First-principles data

crystal & space group & method & remark & result \\
\hline
ordered W$_{0.75}$Mo$_{0.25}$S$_2$ & No. 187 & GFN1-xTB (tight binding) & - & volume 17 A^3/atom \\
CdAs & No. 186 & LAK & doubtful: it includes the strain energy of another functional's geometry & energy difference ΔE with respect to the Pbca phase 305.8 meV per atom \\